Simulation summary

Compound & Case & Theory & Remark & Result \\
\hline
the reaction CCCHO* → HCO* + C2* on Ir(100) & - & harmonic transition-state theory on rev-vdW-DF2 & this method missed its lab check on barriers & base-10 logarithm of the forward reaction rate constant in s⁻¹ at 200 °C 4.4; base-10 logarithm of the forward reaction rate constant in s⁻¹ at 300 °C 5.9; base-10 logarithm of the forward reaction rate constant in s⁻¹ at 400 °C 7.0; log₁₀(k_−1/s⁻¹), reverse step, per site with θ = 1 for each reacting adsorbate, T = 300 °C 6.4 \\
reaction Si2H6* → 2 SiH3* on Si-terminated tetragonal WSi2(112) precovered with 4.8 CH3 per nm² & 1.24 nm² of surface per periodic cell & harmonic transition-state theory on optB88-vdW//rev-vdW-DF2 & the same calculation in rev-vdW-DF2 missed its lab check on clean surfaces' barriers; the barrier may be too high, as the path starts above the reactants' lowest state; the layer rearranges into a higher form than its reference, and a lower one may exist & base-10 logarithm of the forward reaction rate constant in s⁻¹ at 200 °C -7.4; base-10 logarithm of the forward reaction rate constant in s⁻¹ at 300 °C -4.1; base-10 logarithm of the forward reaction rate constant in s⁻¹ at 400 °C -1.8; log₁₀(k_−1/s⁻¹), reverse step, per site with θ = 1 for each reacting adsorbate, T = 300 °C 0.0; log₁₀ of the reaction probability per gas-surface collision at 300 °C, without blocking by the layer -16.6 \\
decomposition of adsorbed CH$_{3}$N(CH$_{3}$)NH to adsorbed N(CH$_{3}$)$_{2}$ and adsorbed NH on Hf/N-terminated HfN(100) & - & harmonic transition-state theory on r2SCAN+rVV10//rev-vdW-DF2 & the same calculation in rev-vdW-DF2 missed its lab check on barriers & base-10 logarithm of the forward reaction rate constant in s⁻¹ at 200 °C 6.3; base-10 logarithm of the forward reaction rate constant in s⁻¹ at 300 °C 7.6; base-10 logarithm of the forward reaction rate constant in s⁻¹ at 400 °C 8.5; log₁₀(k_−1/s⁻¹), reverse step, per site with θ = 1 for each reacting adsorbate, T = 300 °C -6.9 \\
SiH$_{3}$CH$_{3}$(ads) → SiH$_{2}$CH$_{3}$(ads) + H(ads) on Si-terminated Mo$_{3}$Si(110), CO-precovered at 3.0 nm⁻² & 1.35 nm² of surface per periodic cell & harmonic transition-state theory on optB88-vdW//rev-vdW-DF2 & the same calculation in rev-vdW-DF2 missed its lab check on clean surfaces' barriers & base-10 logarithm of the forward reaction rate constant in s⁻¹ at 200 °C 10.3; base-10 logarithm of the forward reaction rate constant in s⁻¹ at 300 °C 10.7; base-10 logarithm of the forward reaction rate constant in s⁻¹ at 400 °C 11.0; log₁₀(k_−1/s⁻¹), reverse step, per site with θ = 1 for each reacting adsorbate, T = 300 °C 10.7; log₁₀ of the reaction probability per gas-surface collision at 300 °C, without blocking by the layer 0.0 \\
reaction Al(dmap)(CH3)2* → Al(CH3)2* + dmap* on Cu(111) & dmap: 1-dimethylamino-2-propoxide & harmonic transition-state theory on r2SCAN+rVV10//rev-vdW-DF2 & the same calculation in rev-vdW-DF2 missed its lab check on barriers; DFT didn't follow the whole path & base-10 logarithm of the forward reaction rate constant in s⁻¹ at 200 °C 3.6; base-10 logarithm of the forward reaction rate constant in s⁻¹ at 300 °C 5.2; base-10 logarithm of the forward reaction rate constant in s⁻¹ at 400 °C 6.4; log₁₀(k_−1/s⁻¹), reverse step, per site with θ = 1 for each reacting adsorbate, T = 300 °C 8.8; log10 of the reactive sticking coefficient at 300 °C -2.1 \\
reaction Si2H6* → 2 SiH3* on Ni-terminated δ-Ni2Si(100) (axes b < a < c) precovered with 2.9 PF3 per nm² & 1.05 nm² of surface per periodic cell & harmonic transition-state theory on r2SCAN+rVV10//rev-vdW-DF2 & the same calculation in rev-vdW-DF2 missed its lab check on clean surfaces' barriers; the layer rearranges into a higher form than its reference, and a lower one may exist; it may split as it lands; the barrier may be too high, as the path starts above the reactants' lowest state; the saddle has no imaginary mode on a rigid slab; the barrier may be too low, as DFT didn't follow the whole path; an earlier saddle may be higher & base-10 logarithm of the forward reaction rate constant in s⁻¹ at 200 °C 3.2; base-10 logarithm of the forward reaction rate constant in s⁻¹ at 300 °C 4.9; base-10 logarithm of the forward reaction rate constant in s⁻¹ at 400 °C 6.1 \\
HI(ads) → H(ads) + I(ads) over Mo(110) at 2.9 nm⁻² (CH$_{3}$)$_{3}$CN precoverage & 1.75 nm² of surface per periodic cell & harmonic transition-state theory on rev-vdW-DF2 & this method missed its lab check on clean surfaces' barriers; the saddle is mainly another motion than the bond's breaking & base-10 logarithm of the forward reaction rate constant in s⁻¹ at 200 °C 11.4; base-10 logarithm of the forward reaction rate constant in s⁻¹ at 300 °C 11.6; base-10 logarithm of the forward reaction rate constant in s⁻¹ at 400 °C 11.8; log₁₀(k_−1/s⁻¹), reverse step, per site with θ = 1 for each reacting adsorbate, T = 300 °C -10.4 \\
N$_{2}$H$_{4}$(ads) → NH$_{2}$NH(ads) + H(ads) on Ru(0001) with 2.9 nm⁻² of preadsorbed trimethylenemethane & 1.02 nm² cell, tmm: trimethylenemethane & harmonic transition-state theory on rev-vdW-DF2 & this method missed its lab check on clean surfaces' barriers & base-10 logarithm of the forward reaction rate constant in s⁻¹ at 200 °C 8.7; base-10 logarithm of the forward reaction rate constant in s⁻¹ at 300 °C 9.6; base-10 logarithm of the forward reaction rate constant in s⁻¹ at 400 °C 10.3; log₁₀(k_−1/s⁻¹), reverse step, per site with θ = 1 for each reacting adsorbate, T = 300 °C 2.6 \\
reaction SiH3Cl* → SiH2Cl* + H* on Si-terminated PtSi(011) (axes b < a < c) precovered with 4.4 PF3 per nm² & 1.58 nm² of surface per periodic cell & harmonic transition-state theory on r2SCAN+rVV10//rev-vdW-DF2 & the same calculation in rev-vdW-DF2 missed its lab check on clean surfaces' barriers; the layer rearranges into a lower form than its reference; the layer has a lower arrangement that the search missed; counts from the reactant's rearranged layer; the search may have missed a lower arrangement of the layer & base-10 logarithm of the forward reaction rate constant in s⁻¹ at 200 °C 11.6; base-10 logarithm of the forward reaction rate constant in s⁻¹ at 300 °C 11.5; base-10 logarithm of the forward reaction rate constant in s⁻¹ at 400 °C 11.5 \\
PH* dissociation step to H* + P* on tetragonal-phase MoSi$_{2}$(110), Mo/Si termination & - & harmonic transition-state theory on r2SCAN+rVV10//rev-vdW-DF2 & the same calculation in rev-vdW-DF2 missed its lab check on barriers; the saddle is mainly another motion than the bond's breaking & base-10 logarithm of the forward reaction rate constant in s⁻¹ at 200 °C 10.8; base-10 logarithm of the forward reaction rate constant in s⁻¹ at 300 °C 11.2; base-10 logarithm of the forward reaction rate constant in s⁻¹ at 400 °C 11.5; log₁₀(k_−1/s⁻¹), reverse step, per site with θ = 1 for each reacting adsorbate, T = 300 °C 4.7 \\
reaction Rh(MeCp)(chd)* → Rh(cyclo[C(CH2)CHCHCHCH])(chd)* + H* on Rh(211) precovered with 7.3 CO per nm² & 1.78 nm² cell, chd: 1,3-cyclohexadiene & harmonic transition-state theory on rev-vdW-DF2 & this method missed its lab check on clean surfaces' barriers; the barrier may be too high, as the path starts above the reactants' lowest state; may be too fast, as any rise to the separated fragments isn't counted & base-10 logarithm of the forward reaction rate constant in s⁻¹ at 200 °C 9.7; base-10 logarithm of the forward reaction rate constant in s⁻¹ at 300 °C 10.1; base-10 logarithm of the forward reaction rate constant in s⁻¹ at 400 °C 10.4; log₁₀ of the reaction probability per gas-surface collision at 300 °C, without blocking by the layer 0.0 \\
reaction Rh(PF3)* → Rh* + PF3* on Al/Rh-terminated RhAl(110) precovered with 7.9 P per nm² & 1.01 nm² of surface per periodic cell & harmonic transition-state theory on rev-vdW-DF2 & this method missed its lab check on clean surfaces' barriers; the surface itself rearranges; the layer rearranges into a lower form than its reference; the layer has a lower arrangement that the search missed; counts from the reactant's rearranged layer; the top may be too high, as its layer is in a higher form than the reactant's; the search may have missed a lower arrangement of the layer; the barrier may be too low, as DFT didn't follow the whole path & base-10 logarithm of the forward reaction rate constant in s⁻¹ at 200 °C 3.3; base-10 logarithm of the forward reaction rate constant in s⁻¹ at 300 °C 5.1; base-10 logarithm of the forward reaction rate constant in s⁻¹ at 400 °C 6.4 \\
the reaction Si2Cl6* → SiCl2SiCl3* + Cl* on Si-terminated IrSi(011) (axes b < a < c) precovered with 7.6 Cl per nm² & 1.57 nm² cell & harmonic transition-state theory on RPBE//rev-vdW-DF2 & the layer rearranges into a higher form than its reference, and a lower one may exist; may be too fast, as any rise to the separated fragments isn't counted; the reactant is unbound in this method, so this means little & base-10 logarithm of the forward reaction rate constant in s⁻¹ at 200 °C -36.9; base-10 logarithm of the forward reaction rate constant in s⁻¹ at 300 °C -28.5; base-10 logarithm of the forward reaction rate constant in s⁻¹ at 400 °C -22.6 \\
Cu(hfac)(cod)* → Cu(cyclo[CCH$_{2}$CH$_{2}$CHCHCH$_{2}$CH$_{2}$CH])(hfac)* + H* on the Al-terminated θ-CuAl$_{2}$(001) surface with 3.8 CH$_{3}$ nm⁻² preadsorbed & 1.83 nm² cell, cod: 1,5-cyclooctadiene, hfac: hexafluoroacetylacetonate & harmonic transition-state theory on optB88-vdW//rev-vdW-DF2 & the same calculation in rev-vdW-DF2 missed its lab check on clean surfaces' barriers; the surface itself rearranges; a bond is so stretched that an adsorbate may be little more than its pieces; an adsorbed state may be short-lived; it may split as it lands; the search may have missed a lower arrangement of the layer; the barrier may be too low, as DFT didn't follow the whole path; may be too fast, as any rise to the separated fragments isn't counted & base-10 logarithm of the forward reaction rate constant in s⁻¹ at 200 °C -0.9; base-10 logarithm of the forward reaction rate constant in s⁻¹ at 300 °C 1.4; base-10 logarithm of the forward reaction rate constant in s⁻¹ at 400 °C 3.1 \\
reaction Ti(N(CH3)2)CpN* → Ti(N(CH3)2)(Cp)* + N* on N/Ti-terminated TiN(100) & - & harmonic transition-state theory on r2SCAN+rVV10//rev-vdW-DF2 & the same calculation in rev-vdW-DF2 missed its lab check on barriers & base-10 logarithm of the forward reaction rate constant in s⁻¹ at 200 °C -17.6; base-10 logarithm of the forward reaction rate constant in s⁻¹ at 300 °C -12.2; base-10 logarithm of the forward reaction rate constant in s⁻¹ at 400 °C -8.3; log₁₀(k_−1/s⁻¹), reverse step, per site with θ = 1 for each reacting adsorbate, T = 300 °C 10.6 \\
HCHO(ads) → HCO(ads) + H(ads) on C54-TiSi$_{2}$(131) (Si/Ti termination, a < b < c) & - & harmonic transition-state theory on optB88-vdW//rev-vdW-DF2 & the same calculation in rev-vdW-DF2 missed its lab check on barriers & base-10 logarithm of the forward reaction rate constant in s⁻¹ at 200 °C 5.1; base-10 logarithm of the forward reaction rate constant in s⁻¹ at 300 °C 6.4; base-10 logarithm of the forward reaction rate constant in s⁻¹ at 400 °C 7.4; log₁₀(k_−1/s⁻¹), reverse step, per site with θ = 1 for each reacting adsorbate, T = 300 °C 7.0; log10 of the reactive sticking coefficient at 300 °C 0.0 \\